Calculated properties

When Se on the O site in Sc$_6$Al$_2$O (scandium aluminum oxide) (Fm$\bar{3}$m, cubic) (1/4 substitution) is calculated with r2SCAN, the energy of substitution is 4.9 eV. We ran PBEsol on Yb on the Ba site in cubic perovskite NbBaO$_3$ (Pm$\bar{3}$m, cubic) (1/8 substitution) and found that its energy of substitution is 1.1 eV. When Pb on the Sn site in Cd$_3$SnSe$_4$ (cadmium tin selenide) (I$\bar{4}$2m, tetragonal) (1/4 substitution) is calculated with PBEsol, the energy of substitution is -0.3 eV. We ran r2SCAN+D3(BJ)-ATM on Ir substituting for Cu in CuC2N3 (Cmcm) (1 in 6) and found that its energy of substitution is 2.9 eV. We ran PBEsol on Cu substituting for Au (site 1 of 3) in Ba3Au4 (R-3) (1 in 16) and found that its energy of substitution is 1.3 eV. When Hg on the Ag site (5-fold site) in Ag$_6$SiSO$_8$ (I4$_1$/amd, tetragonal) (1/12 substitution) is calculated with MACE-MPA-0 (machine-learned potential), the energy of substitution is 0.1 eV. When Nb on the vanadium site in Ti$_2$VMo$_5$ intermetallic (I4/mmm, tetragonal) (1/4 substitution) is calculated with r2SCAN+SOC, the energy of substitution is -0.1 eV. We ran PET-OMAD-S (machine-learned potential) on N on the Se site (site 3 of 5) in W$_3$NbSe$_5$Te$_3$ (P3m1, trigonal) (1/15 substitution) (remark: doubtful: it includes the strain energy of another functional's geometry) and found that its energy of substitution is 1.1 eV.